Calculated properties

Crystal	Symmetry	Case	Method	Result
Ti₂Mg₂SrO₇	Imm2	-2% [100] uniaxial strain	DFT-PBEsol	E(ε) − E(0) 3.117 meV/atom; σ (uniaxial, tension positive) -4.377 GPa
AlCo₂Si	Fm3̄m	-	MACE-MPA-0 (machine-learned potential)	polycrystalline longitudinal sound velocity 7.460 km/s; S-wave velocity of the polycrystalline material 3.919 km/s; Debye temperature derived from elastic moduli 589.5 K